Simulation summary

Se1 Te1 Zr1, 2D sheet by PBEsol => work function Φ 4.96 eV